First-principles data

* N2 Ta1 V1(100) surface (Imm2, No. 44), t_film = 7.1 Å: SevenNet-l3i5 (machine-learned potential) surface energy 2.52 J/m2